formula	system	method	remark	result
a-SiO₂ surface at a coverage of 4.1 OH/nm²	band of the Si-O stretch of OH bonded to Si (mixed with the motion of the slab's own bonds; Si-O stretch of O bonded to Mo and Si; the higher in wavenumber of 2 such; 4 modes per cell) at the reacting site after the step O-H* + O-MoOCl3* → (O)2MoOCl2* + HCl (earlier: MoOCl4 binds at O-H and loses Cl as HCl), 1.5 nm² cell	r2SCAN+rVV10	such values missed their lab check in r2SCAN+rVV10; one small patch, and a learned potential made the glass; the product may have lower forms	intensity-weighted band centre (harmonic) 1001 cm-1; harmonic wavenumber after deuteration (H → D) 993 cm-1
OH-covered monoclinic HfO₂(1̄11) (2.3 terminal OH nm⁻², 2.3 bridging OH nm⁻²)	band of the Hf-F stretch of F bonded to Hf and W (mixed with the antisymmetric W-F stretch of F bonded to Hf and W; skeletal bend at W bonded to five F and two O; the lower in wavenumber of 2 such; one mode per cell) at the reacting site after the step O-H* + WF6 → O-WF5* + HF, 1.3 nm² cell	rev-vdW-DF2	such values missed their lab check in r2SCAN+rVV10; other bonds also changed, which the equation doesn't show; the product may have lower forms	harmonic frequency 432 cm-1